Calculated properties

crystal; symmetry; system; method; calculated E_g [eV]
In₃Ni₂Pd; R3m, rhombohedral; at 4 GPa; DFT-PBE; 0.0